Computed values

| Compound | Case | Functional | Remark | Average Ga 2p chemical shift at 8 gallium sites from the mean gallium binding energy in the defect-free film [eV] | Minimum Ga 2p core-level binding-energy shift over 8 Ga sites (relative to the Ga mean in the defect-free film) [eV] | Eb(Ga 2p, highest of 8 Ga sites) − Eb(Ga 2p, defect-free film mean) [eV] |
|---|---|---|---|---|---|---|
| a-InGaZnO₄ model prepared by cooling at 270 K/ps | metal with a share of the trapped electrons at interstitial H (charge -1; with two electrons trapped on metals) | LAK ΔSCF on r2SCAN geometries | not checked against measurements; a learned potential made the glass; without the cell's charged background, about 0.2 eV higher per unit of positive charge; some sites include a lasting rearrangement of the glass; most sites are probably less stable than at charge +1 | -0.35 | -0.83 | 0.04 |